{"formula": "BiCdSe2I", "sg": "No. 12", "case": "electron carriers", "xc": "r2SCAN with spin–orbit coupling", "remark": "The undoped crystal's own electrons and holes change the coefficient by 10 μV/K or more up to 10¹⁸ per cm³ at 900 K, and the second set's often at heavier doping and lower temperature too. Those values hang on the gap, and on giving electrons and holes the same relaxation time. r2SCAN usually makes a gap too narrow. HSE06 gives these bands a gap of 1.58 eV", "thermopower S with 1e+18 carriers/cm³ at 900 K [μV/K]": -637, "thermopower S with 1e+19 carriers/cm³ at 900 K [μV/K]": -449, "thermopower S with 1e+20 carriers/cm³ at 900 K [μV/K]": -251, "thermopower S with 1e+21 carriers/cm³ at 900 K [μV/K]": -55}
{"formula": "Se2S", "sg": "C2", "case": "holes", "xc": "HSE06 with spin–orbit coupling", "maximum power factor per unit relaxation time (PF/τ) at 300 K [×10¹⁰ W/(m K² s)]": 24, "maximum power factor per unit relaxation time (PF/τ) at 600 K [×10¹⁰ W/(m K² s)]": 51, "maximum power factor per unit relaxation time (PF/τ) at 900 K [×10¹⁰ W/(m K² s)]": 73}
{"formula": "NaBa4CuO4(CO3)2", "sg": "No. 121", "xc": "DFT-r2SCAN", "calculated energy band gap [eV]": 1.5}
{"formula": "AcHICl", "sg": "No. 160", "case": "at a temperature of 600 K", "xc": "r2SCAN+rVV10", "lattice thermal conductivity [W/m·K]": 1.9, "isotopically pure lattice thermal conductivity [W/m·K]": 1.9, "lattice contribution to the thermal conductivity with 100 nm grains [W/m·K]": 1.4, "thermal diffusivity α (lattice only) [mm²/s]": 1.5, "CV per unit volume [MJ/(m³ K)]": 1.33, "anharmonic phonon line width in % of frequency (heat-capacity-weighted average)": 5.2}
{"formula": "Cu2InAlSe2S2", "sg": "No. 5", "xc": "DFT-r2SCAN", "heat of formation [eV atom⁻¹]": -0.7}
{"formula": "ZnTaO3F", "sg": "No. 2", "xc": "DFT-HSE06", "electronic contribution to the dielectric constant": 3.42, "index of refraction (n)": 1.85, "birefringence": 0.133, "sub-gap reflectivity R": 0.089, "αe [Å³ per formula unit]": 8.15}
{"formula": "AgZn2BO4", "sg": "No. 121", "case": "at a temperature of 600 K", "xc": "DFT-r2SCAN", "κL along a [W/m·K]": 3.4, "κL along b [W/m·K]": 3.4, "c-axis phonon thermal conductivity kph [W/m·K]": 2.4}
{"formula": "TbNi4Si", "sg": "No. 65", "xc": "DFT-r2SCAN", "root-mean-square displacement of Tb along one axis at 298 K [Å]": 0.075, "root-mean-square displacement of Ni along one axis at 298 K [Å]": 0.073, "root-mean-square displacement of Si along one axis at 298 K [Å]": 0.070}
{"formula": "AgCuPS4", "sg": "No. 82", "case": "at a temperature of 300 K", "xc": "DFT-r2SCAN", "remark": "metallic, and in good metals electrons carry most of the heat; the lattice part leaves out scattering by electrons, so may be too high", "lattice thermal conductivity [W/m·K]": 1.3, "isotopically pure lattice thermal conductivity [W/m·K]": 1.3, "lattice contribution to the thermal conductivity with 100 nm grains [W/m·K]": 0.93, "thermal diffusivity α (lattice only) [mm²/s]": 0.79, "CV per unit volume [MJ/(m³ K)]": 1.69, "anharmonic phonon line width in % of frequency (heat-capacity-weighted average)": 4.0}
{"formula": "Sr3Ti2O5F4", "sg": "I4/mmm", "case": "electrons", "xc": "r2SCAN with spin–orbit coupling", "thermopower S with 1e+18 carriers/cm³ at 600 K [μV/K]": -648, "thermopower S with 1e+19 carriers/cm³ at 600 K [μV/K]": -451, "thermopower S with 1e+20 carriers/cm³ at 600 K [μV/K]": -270, "thermopower S with 1e+21 carriers/cm³ at 600 K [μV/K]": -156}
{"formula": "SiPN3", "sg": "No. 4", "xc": "DFT-r2SCAN", "remark": "signs depend on the cell's orientation", "piezoelectric charge constant (d34) [pC/N]": -4.3, "piezoelectric charge constant (d36) [pC/N]": -0.9}
{"formula": "KH2PO2", "sg": "No. 15", "xc": "DFT-r2SCAN", "root-mean-square displacement of K along one axis at 0 K [Å]": 0.065, "root-mean-square displacement of H along one axis at 0 K [Å]": 0.161, "root-mean-square displacement of P along one axis at 0 K [Å]": 0.064, "root-mean-square displacement of O along one axis at 0 K [Å]": 0.080}
{"formula": "La2BiO2", "sg": "No. 139", "case": "O 1s", "xc": "DFT-HSE06", "BE relative to EF [eV]": 528.89}
{"formula": "β-ZrSi", "case": "electron carriers", "xc": "HSE06 with spin–orbit coupling", "thermopower S with 1e+18 carriers/cm³ at 600 K [μV/K]": -21, "thermopower S with 1e+19 carriers/cm³ at 600 K [μV/K]": -21, "thermopower S with 1e+20 carriers/cm³ at 600 K [μV/K]": -21, "thermopower S with 1e+21 carriers/cm³ at 600 K [μV/K]": -20}
{"formula": "NH4NaPO3F·H2O", "sg": "No. 7", "xc": "r2SCAN+rVV10 and r2SCAN", "Fröhlich coupling constant α for electrons": 3.23, "e⁻ polaron binding energy [meV]": 192, "polaron mass for electrons [m0]": 1.0, "mean LO phonon frequency ωLO [meV]": 57}
{"formula": "Sc4GeTe3", "sg": "No. 65", "xc": "DFT-r2SCAN", "compressive thermal stress along a per unit temperature rise in a fixed cell at 300 K [MPa/K]": 2.5, "thermal pressure slope ∂Pth/∂T along b at 300 K [MPa/K]": 2.5, "thermal pressure coefficient along the c axis at 300 K [MPa/K]": 2.6}
{"formula": "BaCrSe2F", "sg": "P21/m", "xc": "DFT-r2SCAN", "root-mean-square displacement of Ba along one axis at 298 K [Å]": 0.113, "root-mean-square displacement of Cr along one axis at 298 K [Å]": 0.085, "root-mean-square displacement of Se along one axis at 298 K [Å]": 0.097, "root-mean-square displacement of F along one axis at 298 K [Å]": 0.128}
{"formula": "Rb2(H3PO4)(SeO4)", "sg": "No. 7", "xc": "DFT-HSE06", "electronic contribution to the dielectric constant": 2.26, "index of refraction (n)": 1.50, "birefringence": 0.046, "sub-gap reflectivity R": 0.040, "αe [Å³ per formula unit]": 15.4}
{"formula": "Na8CeSi6O18", "sg": "R-3m", "case": "holes", "xc": "HSE06 with spin–orbit coupling", "remark": "The holes are so heavy that they may hop rather than move in bands, which the calculation assumes", "maximum power factor per unit relaxation time (PF/τ) at 300 K [×10¹⁰ W/(m K² s)]": 6.9, "maximum power factor per unit relaxation time (PF/τ) at 600 K [×10¹⁰ W/(m K² s)]": 9.1, "maximum power factor per unit relaxation time (PF/τ) at 900 K [×10¹⁰ W/(m K² s)]": 9.1}
{"formula": "RbMgScCl6", "sg": "P-31c", "case": "at 300 K", "xc": "r2SCAN+rVV10", "median vg (heat carriers, highest-κ direction) [km/s]": 1.6, "median phonon lifetime (heat-carrying modes, κ_max direction) [ps]": 2.5}
{"formula": "SnBrCl", "sg": "Pnma", "case": "holes", "xc": "r2SCAN with spin–orbit coupling", "thermopower S with 1e+18 carriers/cm³ at 900 K [μV/K]": 787, "thermopower S with 1e+19 carriers/cm³ at 900 K [μV/K]": 588, "thermopower S with 1e+20 carriers/cm³ at 900 K [μV/K]": 390, "thermopower S with 1e+21 carriers/cm³ at 900 K [μV/K]": 195}
{"formula": "NiCo(TeO3)2", "sg": "No. 5", "xc": "r2SCAN+U", "specific heat at constant volume at 298 K [J/g·K]": 0.417}
{"formula": "zincospiroffite (Zn2Te3O8)", "case": "hole-type charge carriers", "xc": "r2SCAN with spin–orbit coupling", "remark": "The holes are so heavy that they may hop rather than move in bands, which the calculation assumes", "thermopower S with 1e+18 carriers/cm³ at 300 K [μV/K]": 768, "thermopower S with 1e+19 carriers/cm³ at 300 K [μV/K]": 570, "thermopower S with 1e+20 carriers/cm³ at 300 K [μV/K]": 371, "thermopower S with 1e+21 carriers/cm³ at 300 K [μV/K]": 173}
{"formula": "SmZnPO", "sg": "R-3m", "xc": "DFT-r2SCAN", "cell volume per atom [Å^3/atom]": 17}